First-principles data

crystal; case; theory; remark; result
aminated m-HfO2(001) surface with bridging NH2 and bridging OH coverages of 3.8 and 3.8 nm⁻², respectively; "O atom (bonded to H and C; donating an H bond to N, donating an H bond to O) of intact adsorbed acetylacetone (enol), 0.95 nm⁻² coverage"; PBEsol ΔSCF on r²SCAN+rVV10 geometries; "not checked against measurements; the surface is metastable, as it has a lower form; at best metastable, as a reacted form is lower"; ΔEB O 1s vs. gas-phase Hacac O bonded to H and C -0.18 eV
Ga2O3 in the amorphous state; O atom (neighbours Ga at 1.79 Å (which has 4 O), Ga at 1.87 Å (5 O), Ga at 1.99 Å (6 O)), quenched structure 6, no defects; r²SCAN ΔSCF; "not checked against measurements; a learned potential made the glass"; XPS chemical shift ΔEb of the O 1s level relative to its mean in the defect-free film -0.08 eV
InP(110) (clean surface); "O atom (bonded to H and C; donating an H bond to O) of intact adsorbed hexafluoroacetylacetone (enol), 0.68 nm⁻² coverage"; r²SCAN ΔSCF on r²SCAN+rVV10 geometries; not checked against measurements; "O 1s core-level shift (CLS) vs. O bonded to H and C in gas-phase Hhfac -3.21 eV; initial-state part of the O 1s shift (relative to O bonded to H and C in gaseous Hhfac) -1.54 eV; final-state (screening) part of the O 1s shift (relative to O bonded to H and C in gaseous Hhfac) -1.67 eV"
amorphous HfO2 on amorphous InGaZn4O7; "O atom (bonded to 3 Zn at 1.91 to 2.21 Å and 1 In at 2.17 Å; 3.7 Å from the defect's centre; 2.8 Å into the amorphous InGaZn4O7 from the interface) at an O vacancy with added 2 H (charge +2; 1.4 Å into the amorphous InGaZn4O7 from the interface) in a stack"; r²SCAN ΔSCF on HSE06 geometries; "atoms' shifts narrowly missed their lab check; one small model of the interface; includes a wider rearrangement of the stack; atoms move off their sites"; O 1s core-level shift relative to the same atom in the defect-free structure 0.22 eV